Computed values

With r2SCAN+rVV10, we obtain for V2OS3 in P21/m, #11 an E_form of -1.39 eV/atom.

With r2SCAN, we obtain for Rb4Ho4TcGe in P-1, #2 an E_form of -0.20 eV/atom.

Calculations on NbAsO3 in P-1, #2 with r2SCAN+rVV10 yield an E_form of -2.22 eV/atom.

Calculations on AsN in P213, #198 with r2SCAN yield an E_form of 0.33 eV/atom.

Calculations on TiGaSn in P4/mmm, #123 with r2SCAN yield an E_form of -0.30 eV/atom.

Calculations on LiFe3Co3AsP3 in P-6m2, #187 with r2SCAN yield an E_form of -0.38 eV/atom.

Calculations on Co15Ni2Pd in P-62m, #189 with r2SCAN yield an E_form of 0.03 eV/atom.

With r2SCAN+rVV10, we obtain for Bi4TeS5 in Pnma, #62 an E_form of -0.38 eV/atom.

Calculations on Nb21Si8 in P4/mbm, #127 (non-spin-polarized) with r2SCAN yield an E_form of -0.47 eV/atom.

With r2SCAN, we obtain for Mn2Si3O8 in P-1 an E_form of -2.68 eV/atom.

Calculations on WSe5 in P-1, #2 with r2SCAN+rVV10 yield an E_form of -0.27 eV/atom.

Calculations on thortveitite-type Sc2Ge2O7 with r2SCAN yield an E_form of -2.76 eV/atom.

With r2SCAN, we obtain for CuVO2 in R-3m, #166 an E_form of -1.86 eV/atom.

Calculations on Ni2IrO5 in P21/c, #14 with r2SCAN+U yield an E_form of -1.00 eV/atom.

With r2SCAN, we obtain for Ba3Fe2Sc2Si2O5 in I4/mmm, #139 an E_form of -2.29 eV/atom.

With r2SCAN, we obtain for VRu2B in P21/m, #11 an E_form of -0.41 eV/atom.